formula	symmetry	case	method	remark	electron work function [eV]
InCuLa(10-10) slab	P-62m, no. 189	19.3 Å film	GGA-PBEsol	-	2.87
AuTiZr2(110) slab	P4/mmm, no. 123	8.8 Å film	GGA-PBEsol	-	3.94
Zn4Rh2Y(001) slab	P42/mnm, no. 136	10.3 Å film	HSE	-	4.05
In3Ir2Sc3	-	(10-10) slab, about 13 Å thick (on the ordered crystal's own axes)	r²SCAN	-	3.58
ZnRhFeTa(110) slab	F-43m, no. 216	6.4 Å film	GGA-PBEsol	doubtful	4.76
InAu2Mg3(101) slab	P4/mmm, no. 123	9.4 Å film	r²SCAN	-	3.89
HfSbTe4	C2/m, no. 12	freestanding sheet, 1 layer	vdW-DF3-opt2	-	5.48
Sr2Pd2Ag	P4/mbm	(100) surface, 11.1 Å film	GGA-PBEsol	-	2.50
Nb2CN(110) slab	Cmc21, no. 36	12.4 Å film	HSE12s	-	2.83
Pt2YBa(110) slab	P4/mmm, no. 123	7.5 Å film	LDA	-	2.95
Pd5Fe4(100) slab	I4/mmm, no. 139	8.0 Å film	GAM	-	4.31
GaCu2AgSc4(10-10) slab	R-3m, no. 166	6.7 Å film	GGA-PBEsol	-	3.42
Mo4W5(100) slab	C2/m, no. 12	18.9 Å film	r²SCAN	-	4.00
AuAsTe	-	(010) slab, about 8 Å thick (on the ordered crystal's own axes), with Sb for the outermost As	GGA-PBEsol	-	4.53
CoAuO2(11-20) slab	R-3m, no. 166	10.0 Å film	GGA-PBEsol	doubtful	4.85
TiZr2C2(010) slab	C2/m, no. 12	4.7 Å film	LDA	-	3.29
Pb2Lu(100) slab	I4/mmm, no. 139	9.6 Å film	r2SCAN+SOC	-	3.87
Sc3Sn	Pm-3m	(111) surface, 10.3 Å film	GGA-PBEsol	-	3.75
Ni7HfAs2(100) slab	I4/mmm, no. 139	5.6 Å film	r²SCAN	-	4.40
AgZr2Hf	-	(110) slab, about 9 Å thick, with Ti for the outermost Zr	r²SCAN	-	3.67
NiVGe(001) slab	P21/m, no. 11	13.4 Å film	r2SCAN+rVV10	-	4.56
NbTa2Sc3C6	-	(010) slab, about 14 Å thick ({11-20} on the underlying hexagonal axes), with Y for the outermost Sc	GGA-PBEsol	-	3.36
Al3Ru2Mg(101) slab	P4/mmm, no. 123	11.7 Å film	GGA-PBEsol	-	3.95
BiTeS(110) slab	C2/m, no. 12	8.2 Å film	GGA-PBEsol	doubtful	4.23
TiScGe4(010) slab	Amm2, no. 38	9.3 Å film	BEEF-vdW	-	4.34
NiSe	P-3m1, no. 164	freestanding sheet, 1 layer	rVV10	-	4.87
ZnRh5W4(101) slab	P4/mmm, no. 123	8.2 Å film	r²SCAN	-	4.28
ZnPdMg3(001) slab	C2/m, no. 12	11.3 Å film	GGA-PBEsol	-	3.67
Al4NiLa2Ge2(100) slab	I4/mmm, no. 139	4.2 Å film	HISS+SOC	-	3.78
AlCuPt	-	(110) slab, about 8 Å thick, with Ni for the outermost Cu	OFR2	-	4.66
GaNiCoHf(110) slab	F-43m, no. 216	4.2 Å film	r2SCAN+rVV10	-	4.05
ZnSn2Bi	R3m	(11-20) surface, 6.5 Å film	r²SCAN	-	4.27